Q: What does r2SCAN+rVV10 give for Na2UPo3 (C2/m)?
A: The U 6d PDOS per atom integrated over occupied states is 2.3, the mean energy of the filled uranium 6d states measured from the Fermi level is -2.89 eV, the U 5f PDOS per atom integrated over occupied states is 2.9, the mean energy of the filled uranium 5f states measured from the Fermi level is -0.74 eV, the Po 6p PDOS per atom integrated over occupied states is 4.6 and the mean energy of the filled polonium 6p states measured from the Fermi level is -1.92 eV.

Q: What does r2SCAN+rVV10 give for SrPb2Br6 (C2/m)?
A: The m_h at 5° to [001] is 1.8 m_0, the b-axis hole mass m_h,b is 3.8 m_0 and the effective mass of holes at 5° to the bc-plane normal is 4.0 m_0.

Task: estimate the r2SCAN result for Ca2LaVN4 (Pmn21).
Answer: energy separation between the two highest valence bands 0.06 eV

Q: What does HSE06 give for SrCaPb2Br8 (P2/m)?
A: The theoretical band gap is 3.98 eV.

Q: What does r2SCAN give for Mg3Ga2Sn (P4/mmm)?
A: The theoretical band gap is 0.00 eV.

Q: What does r2SCAN+U+rVV10 give for CuNiF2 (R-3m)?
A: The volume magnetization μ_0M is 0.42 T and the spin polarisation at the Fermi level is -3 %.

Q: What does r2SCAN give for Sc2PdGe (Fm-3m)?
A: The reflectivity (450 nm) is 35 %, the reflectivity (550 nm) is 38 %, the reflectivity (633 nm) is 38 % and the reflectivity (650 nm) is 40 %.

Q: What does r2SCAN+rVV10 give for C14H12N2O5S (P21)?
A: The average volume of carbon atoms by Bader partitioning is 10.2 Å^3, the average volume of hydrogen atoms by Bader partitioning is 5.9 Å^3, the average volume of oxygen atoms by Bader partitioning is 16.1 Å^3, the average volume of nitrogen atoms by Bader partitioning is 10.2 Å^3 and the average volume of sulfur atoms by Bader partitioning is 5.7 Å^3.

Task: estimate the r2SCAN+U result for BiMnSnO6 (Pc).
Answer: nearest-neighbour Mn–O distance 1.93 angstrom, nearest-neighbour Sn–O distance 2.03 angstrom and nearest-neighbour Bi–O distance 2.07 angstrom

Task: estimate the r2SCAN+U result for Ca2NbWO6 (P21/c).
Answer: modulus of rigidity 82.8 GPa, elastic modulus (E) 215 GPa, Poisson coefficient 0.30, mass density 6.14 g/cm^3, incompressibility K 175 GPa and universal elastic anisotropy index 0.60

Q: What does r2SCAN give for BaPt2In5 (Immm)?
A: The theoretical E_g (with SOC) is 0.00 eV.

Task: estimate the r2SCAN result for ScHf2N3 (P-3m1).
Answer: reflectivity (450 nm) 44 %, reflectivity (550 nm) 88 %, reflectivity (633 nm) 92 % and reflectivity (650 nm) 92 %